First-principles data

Compound  Case  Functional  Remark  Shortest bond from adsorbate Se to surface Cu [Å]  Largest change in Se-Si bond length on adsorption [Å]  Largest change in Si-C bond length on adsorption [Å]
Se(SiMe3)2 adsorbed on bare Cu(111)  coverage 0.67 per nm², intact  r2SCAN+rVV10  at best metastable, as a reacted form is lower in r2SCAN+rVV10  2.56  0.059  -0.010